Calculated properties

an O vacancy with added 2 F near the interface of amorphous HfO2 on amorphous In3GaZn2O8, 0.1 Å into the amorphous HfO2 from interface 1 by hybrid DFT (HSE06) (remark: one site in one model; a lower state of another sort isn't counted; a lower structure may be missing; not checked against measurements) -> binding energy (positive if bound) relative to 2 separate atoms of interstitial F 5.7 Å into the amorphous HfO2 (Fermi level at the VBM of amorphous In3GaZn2O8) 0.70 eV